Calculated properties

PbHg3S4 (space group P-43m)
functional: rSCAN
electron effective mass m*: 0.47 m₀

InSbS4 (space group P-1)
functional: DFT-r2SCAN
remark: doubtful: it includes the strain energy of another functional's geometry
E_form: -0.33 eV atom⁻¹